- Ir7In (Fm-3m): r²SCAN speed of sound (longitudinal, polycrystalline) 5.241 km s⁻¹, shear sound speed (polycrystalline) 2.934 km s⁻¹, Debye characteristic temperature from elastic data 395.8 K
- Rh7Sn (Fm-3m): GFN1-xTB (tight binding) speed of sound (longitudinal, polycrystalline) 5.253 km s⁻¹, shear sound speed (polycrystalline) 2.821 km s⁻¹, Debye characteristic temperature from elastic data 389.4 K
- MnFeZn4 (Immm): r²SCAN speed of sound (longitudinal, polycrystalline) 5.023 km s⁻¹, shear sound speed (polycrystalline) 2.849 km s⁻¹, Debye characteristic temperature from elastic data 394.9 K
- MgZr3C (Pm-3m): MACE-MPA-0 (machine-learned potential) speed of sound (longitudinal, polycrystalline) 5.944 km s⁻¹, shear sound speed (polycrystalline) 3.255 km s⁻¹, Debye characteristic temperature from elastic data 402.4 K
- VRuCoGa (P4mm): r²SCAN speed of sound (longitudinal, polycrystalline) 6.160 km s⁻¹, shear sound speed (polycrystalline) 3.335 km s⁻¹, Debye characteristic temperature from elastic data 475.2 K
- Sc2RuNi (Fm-3m): PET-OMat-S (machine-learned potential) speed of sound (longitudinal, polycrystalline) 5.473 km s⁻¹, shear sound speed (polycrystalline) 2.836 km s⁻¹, Debye characteristic temperature from elastic data 373.4 K
- BaFePdP2 (F222): r²SCAN speed of sound (longitudinal, polycrystalline) 4.531 km s⁻¹, shear sound speed (polycrystalline) 2.517 km s⁻¹, Debye characteristic temperature from elastic data 306.2 K
- NbRu2In (Fm-3m): PET-OMat-S (machine-learned potential) speed of sound (longitudinal, polycrystalline) 5.648 km s⁻¹, shear sound speed (polycrystalline) 3.025 km s⁻¹, Debye characteristic temperature from elastic data 396.7 K
- V7AlN2 (Fm-3m): PBEsol speed of sound (longitudinal, polycrystalline) 7.795 km s⁻¹, shear sound speed (polycrystalline) 3.901 km s⁻¹, Debye characteristic temperature from elastic data 572.3 K
- TaHfW2 (Fm-3m): PET-MAD-S 1.6 (machine-learned potential) speed of sound (longitudinal, polycrystalline) 3.809 km s⁻¹, shear sound speed (polycrystalline) 1.706 km s⁻¹, Debye characteristic temperature from elastic data 220.5 K
- Ga2Al2PSb3 (C2): PBEsol speed of sound (longitudinal, polycrystalline) 4.749 km s⁻¹, shear sound speed (polycrystalline) 2.694 km s⁻¹, Debye characteristic temperature from elastic data 299.1 K
- FeIr3 (I4/mmm): PBEsol speed of sound (longitudinal, polycrystalline) 5.283 km s⁻¹, shear sound speed (polycrystalline) 3.097 km s⁻¹, Debye characteristic temperature from elastic data 430.5 K
- HfPdAuAl (F-43m): MACE-MPA-0 (machine-learned potential) speed of sound (longitudinal, polycrystalline) 3.749 km s⁻¹, shear sound speed (polycrystalline) 1.286 km s⁻¹, Debye characteristic temperature from elastic data 168.4 K
- La2Pt8NiPd (P6/mmm): PBEsol speed of sound (longitudinal, polycrystalline) 4.413 km s⁻¹, shear sound speed (polycrystalline) 2.280 km s⁻¹, Debye characteristic temperature from elastic data 291.2 K
- Co3GaC (Pm-3m): MACE-MPA-0 (machine-learned potential) speed of sound (longitudinal, polycrystalline) 6.351 km s⁻¹, shear sound speed (polycrystalline) 3.338 km s⁻¹, Debye characteristic temperature from elastic data 508.8 K
- HfRh3B (Pm-3m): PBEsol speed of sound (longitudinal, polycrystalline) 5.725 km s⁻¹, shear sound speed (polycrystalline) 3.056 km s⁻¹, Debye characteristic temperature from elastic data 426.5 K
- EuPtAl2 (Cmcm): r²SCAN speed of sound (longitudinal, polycrystalline) 3.926 km s⁻¹, shear sound speed (polycrystalline) 2.283 km s⁻¹, Debye characteristic temperature from elastic data 273.5 K
- MnIr3Ga4 (Im-3m): PET-OMat-S (machine-learned potential) (remark: not the ground state) speed of sound (longitudinal, polycrystalline) 4.266 km s⁻¹, shear sound speed (polycrystalline) 2.117 km s⁻¹, Debye characteristic temperature from elastic data 294.3 K
- Ir7Cd (Fm-3m): r²SCAN speed of sound (longitudinal, polycrystalline) 5.211 km s⁻¹, shear sound speed (polycrystalline) 2.931 km s⁻¹, Debye characteristic temperature from elastic data 396.7 K
- NiTe2 (Pa-3): PET-MAD-S 1.6 (machine-learned potential) speed of sound (longitudinal, polycrystalline) 3.919 km s⁻¹, shear sound speed (polycrystalline) 2.067 km s⁻¹, Debye characteristic temperature from elastic data 245.9 K
- CoPt6Ni (P4/mmm): PBEsol speed of sound (longitudinal, polycrystalline) 4.677 km s⁻¹, shear sound speed (polycrystalline) 2.402 km s⁻¹, Debye characteristic temperature from elastic data 332.1 K
- Hf6NiPt (Pm-3): PET-OMat-S (machine-learned potential) speed of sound (longitudinal, polycrystalline) 3.363 km s⁻¹, shear sound speed (polycrystalline) 1.389 km s⁻¹, Debye characteristic temperature from elastic data 174.0 K
- MgLuNi4 (F-43m): PET-OMat-S (machine-learned potential) speed of sound (longitudinal, polycrystalline) 5.015 km s⁻¹, shear sound speed (polycrystalline) 2.729 km s⁻¹, Debye characteristic temperature from elastic data 377.9 K